| formula | space group | method | result |
|---|---|---|---|
| FO3Sr2Y | P4/nmm | SevenNet-0+D3(BJ) (machine-learned potential) | formation energy -3.27 eV/atom |
| CrLiSe2 | R-3m | HSE03 | V/N 18.5 Å3/atom |